Computed values

HSE06, on the structure from r²SCAN+U, of the electrons alone, at long wavelengths predicts that Co1 O6 Sr2 Te1 (space group P2₁/c) has a refractive index in HSE06 of 1.945 and a birefringence in HSE06 of 0.007.

HSE06, on the structure from r²SCANh, of the electrons alone, at long wavelengths predicts that Bi1 Ca1 La1 O6 Sr1 (space group Pc) has a refractive index in HSE06 of 1.974 and a birefringence in HSE06 of 0.032.

HSE06, on the structure from r²SCAN+rVV10, of the electrons alone, at long wavelengths predicts that HfO2 (space group Pbcn) has a refractive index in HSE06 of 2.031 and a birefringence in HSE06 of 0.064. Experiment gives HfO2 (phase not stated) a refractive index of 2.122 (at 589 nm).